First-principles data

C$_4$H$_{11}$ClSi [Pna2$_1$]
functional: r²SCAN+rVV10
mean Bader charge (Si): 2.93 e
mean Bader charge (C): -0.75 e
mean Bader charge (H): 0.03 e
mean Bader charge (Cl): -0.33 e